| compound | symmetry | system | theory | remark | result |
|---|---|---|---|---|---|
| SiO2/4H-SiC stack with (0001) and (000-1) interfaces (model 3) | - | Si atom (bonded to 3 O at 1.67 to 1.78 Å and 2 C at 1.95 to 2.09 Å; bonded to the added C; 1.2 Å into the amorphous SiO2 from the interface at the C face (000-1) of 4H-SiC) at interstitial C (charge -1; spin moment 1 μB; 0.4 Å into the amorphous SiO2 from the interface at the C face (000-1) of 4H-SiC) in a stack | PBEsol ΔSCF on HSE06 geometries | atoms' shifts narrowly missed their lab check; one small model of the interface; the mean of any spin-split line; a lower structure may be missing; the frozen core made Si's shifts 12% too large in test molecules; includes this model's interface dipole; not converged with the cell's size | Si 2p core-level shift relative to the mean binding energy inside defect-free 4H-SiC 0.67 eV |
| nitrided Si(110)/SiO2 stack | - | Si atom (bonded to 4 Si at 2.36 Å; 8.6 Å into the Si from the interface) in a stack | HSE06 ΔSCF | atoms' shifts narrowly missed their lab check; one small model of the interface; the frozen core made Si's shifts 12% too large in test molecules | Si 2p CLS vs. mean BE inside the Si 0.01 eV |
| diamond cubic Si | Fd-3m | interstitial Rh, charge -1, atom: Si with 4 Si at 2.31 to 2.41 Å and 1 Rh at 2.37 Å, 2.4 Å from the defect | PBEsol ΔSCF on r²SCAN geometries | such values missed their lab check; one k-point can split like atoms by about 0.3 eV; the frozen core may make Si's shifts 10 to 20% too large | Si 2p binding energy shift with respect to the pristine bulk -0.44 eV |